Simulation summary

Q: What does DFT-HSE06 give for Cl on O's site in amorphous InGaZnO4 of low density (4.75 g/cm³) (at an O site originally bonded to Ga at 1.82 Å, In at 2.06 Å, In at 2.11 Å, Fermi level at the conduction band minimum, against ½Cl2 and ½O2) (remark: a learned potential made the glass; not checked against measurements; one site in one model; the ion has left its site, so it's more like an interstitial near a neutral vacancy)?
A: The formation energy (charge -1) is 2.08 eV.

Task: estimate the transition-state theory on ωB97M-V//r²SCAN+rVV10 result for (1,3-cyclohexadiene)(p-cymene)ruthenium adsorbed on a full inhibitor layer of bis(dimethylamino)dimethylsilane (bound by SiMe2(NMe2)2 + H* → SiC4H12N* + C2H7N; 2.1 per nm²) on amorphous SiO2 with 4.1 OH per nm² (1.45 nm² cell, gas at 10 Pa) (remark: not checked against measurements; one patch of a glass that a learned potential made; the slab has a lower form; with estimated vibrations).
Answer: log10 of the equilibrium fractional coverage by the intact molecule, ignoring reactions (250 °C) -5.5